Computed values

We ran LDA on intermetallic BaYBi(100) surface [I4/mmm, no. 139] (4.9 Å thin film) and found that its vacuum work function is 1.61 eV. We ran HSE06 on intermetallic Ta2MoGa(110) surface [P4/mmm, no. 123] (9.4 Å thin film) and found that its vacuum work function is 5.01 eV. We ran WC on the (100) surface of TiAl6 [C2/m] (4.7 Å film) and found that its vacuum work function is 3.76 eV. We ran HISS on a nanosheet of S2Se2SnW [Cm, no. 8] (number of layers: 2) (remark: doubtful) and found that its vacuum work function is 6.18 eV.